Formula, Symmetry, Case, Functional, Remark, Result
Al4BN4As, R3m, -, r2SCAN, -, density 3.517 g/cm³; mean distance to the nearest neighbour 1.857 Å; lattice constant a 2.951 Å; lattice constant c 46.90 Å; mean distance from the As site to its first shell of neighbours 2.133 Å
Co2Cu2Ni3, Cm, -, EAM (force field), -, volume 11 Å³ per atom
BaIn, P-1, -, rMS-RPBEl, -, calculated band gap 0.0 eV
BaLuTe2H, P4/mmm, keeping the BaLuTe2F lattice, r2SCAN, -, elastic constant C33 74.24 GPa; elastic constant C44 16.50 GPa; Poisson's ratio (Hill average) 0.237; longitudinal speed of sound in a polycrystal 3.459 km/s; transverse speed of sound in a polycrystal 2.032 km/s; elastic Debye temperature 214.2 K
Nb3Al2, P4/mbm, -, PBEsol, -, density of states within about 0.2 eV of the Fermi level 0.402 states/eV per atom
TaTi5Pt2, P-4m2, -, PET-OMat-S (machine-learned potential), -, elastic constant C44 65.34 GPa; Poisson's ratio (Hill average) 0.306; longitudinal speed of sound in a polycrystal 5.064 km/s; transverse speed of sound in a polycrystal 2.679 km/s; elastic Debye temperature 351.9 K
Sb2RuFeO6, P4/mmm, -, r2SCAN, -, density of states within about 0.2 eV of the Fermi level 0.284 states/eV per atom; spin polarisation near the Fermi level -45.40 %; largest spin moment on one atom 4.007 μB
Cu4Ag, I4/m, -, r2SCAN, -, density of states within about 0.2 eV of the Fermi level 0.286 states/eV per atom
CaHfNb2O8, I-4m2, -, PBEsol, -, hole mass (harmonic mean over directions) 1.563 m_e; median energy of the optical transitions 7.698 eV
B2 PdIn, -, -, LAK, -, volume 19 Å³ per atom
carbon ditelluride (CTe2), Cmce, at p = 4 GPa, HISS, -, calculated band gap 0.0 eV
Na2LaYS4, P2/m, -, LDA, doubtful: it includes the strain energy of another functional's geometry, formation energy -2.0 eV per atom
Rb2NaFeBr6, Immm, spins 120° spiral, B3LYP, -, largest spin moment on one atom 3.932 μB; energy relative to the parallel start -11.60 meV per Fe atom
FeCo2PtNi4, Pmmm, -, HISS, -, magnetic moment 1.4 μB per atom
Co4Rh, I4/m, at p = 4 GPa, PBEsol, -, lattice constant a 5.585 Å; lattice constant c 3.527 Å; density 10.22 g/cm³; mean distance to the nearest neighbour 2.441 Å; shortest distance from Rh to its first shell of neighbours 2.502 Å; longest distance from Rh to its first shell of neighbours 2.512 Å
Pt7Si, Fm-3m, -, GFN1-xTB (tight binding), -, elastic constant C11 198.2 GPa; elastic constant C12 169.0 GPa; elastic constant C44 -14.20 GPa
Nb2TiZr2N5, R3m, -, PBEsol, -, volume 11 Å³ per atom
SnV2S6, C2/m, ferromagnetic (010) sheets with alternating magnetization, HSE06+D3(BJ), -, calculated band gap 0.0 eV
Na2MnI6, Fm-3m, -, PBEsol, -, calculated band gap 0.0 eV
IrSi4O10, P4/ncc, -, PET-OMat-S+D3(BJ) (machine-learned potential), without LO-TO splitting, highest zone-center phonon 1188 cm⁻¹
ZrGe5P8, I-4, -, HSE06, -, calculated band gap 0.0 eV
Ba2MnZnO2SeS, P3m1, on the lattice of Sr2MnZnO2SeS, r2SCAN, -, magnetic moment 0.6 μB per atom
CdAlInS2Te2, C2, -, TPSS, doubtful: it includes the strain energy of another functional's geometry, formation energy -0.6 eV per atom
NbWSe5, P21/m, -, LAK, -, density of states within about 0.4 eV of the Fermi level 0.163 states/eV per atom